Calculations on H interstitial in low-density amorphous InGaZnO₄ (5.24 g/cm³) (168-atom sample no. 2) with DFT (r2SCAN) (remark: a learned potential made the glass; not checked against measurements) yield an all-O-site mean energy relative to the global minimum found, q = +1 of 0.70 eV and a spread (standard deviation) of the site energies over all O sites, charge state +1 of 0.34 eV.